Computed values

- BiCu3S3 (P212121): PBE computed largest Eg near the Fermi energy 0.652 eV, computed gap between the highest occupied and lowest unoccupied levels 0.652 eV [experimental value: band gap 1.2 eV (indirect, approximate, optical absorption)]
- Mg2Cs2Br3I3 (P-6m2): PBE0 computed largest Eg near the Fermi energy 5.411 eV, computed gap between the highest occupied and lowest unoccupied levels 5.411 eV
- LaYAuCuO4 (P-6m2), Ag substituting for Cu, 1 in 6: HSE03 computed largest Eg near the Fermi energy 3.308 eV, computed gap between the highest occupied and lowest unoccupied levels 3.308 eV
- Al2BiYO6 (R32): PBE computed largest Eg near the Fermi energy 2.642 eV, computed gap between the highest occupied and lowest unoccupied levels 2.642 eV
- AlGaPAs (Pmm2), neutral As vacancy defect (VAs), simulation box of 32 atoms: r²SCANh (remark: doubtful: the moment doesn't fit the electron count, so bands are partly filled on this k-mesh) computed largest Eg near the Fermi energy 0.333 eV, computed gap between the highest occupied and lowest unoccupied levels 0.000 eV, total magnetic moment per cell 0.749 μB, largest local spin magnetic moment μ_spin 0.063 μB
- W3MoSe8 (Pmm2), Bi substituting for Se (site 3 of 4), 1 in 16: PBEsol computed largest Eg near the Fermi energy 0.582 eV, computed gap between the highest occupied and lowest unoccupied levels 0.000 eV
- MgCaTe2 (P3m1), neutral Ca vacancy defect (VCa), 36-atom simulation cell, +1.2% equibiaxial strain parallel to (0001): HSE06@PBE (remark: doubtful) computed largest Eg near the Fermi energy 1.353 eV
- ordered Ge0.75Si0.25 (R3m), Al incorporated on the Si sublattice (AlSi), on 1 of 7 sublattice sites: vdW-DF-cx computed largest Eg near the Fermi energy 0.216 eV, computed gap between the highest occupied and lowest unoccupied levels 0.000 eV
- GeAsSe, neutral Ge-on-As antisite in a sheet, 24-atom cell: HSE06@PBE computed largest Eg near the Fermi energy 1.113 eV, computed gap between the highest occupied and lowest unoccupied levels 0.960 eV, total magnetic moment per cell 1 μB, largest local spin magnetic moment μ_spin 0.139 μB
- WO3 (P-421m), Nb substituting for W, 1 in 8: r²SCAN computed largest Eg near the Fermi energy 1.604 eV, computed gap between the highest occupied and lowest unoccupied levels 0.000 eV [experimental value: undoped WO3 (monoclinic, P21/c): band gap 2.8 eV]
- Si2GeN4 (P21/m): HSE06@PBE computed largest Eg near the Fermi energy 5.230 eV, computed gap between the highest occupied and lowest unoccupied levels 5.230 eV
- In2ScYN4 (Pm), C incorporated on the N sublattice (CN) (site 5 of 8), doped with 6.25% carbon: HSE06 computed largest Eg near the Fermi energy 1.268 eV, computed gap between the highest occupied and lowest unoccupied levels 0.000 eV, total magnetic moment per cell 1 μB, largest local spin magnetic moment μ_spin 0.282 μB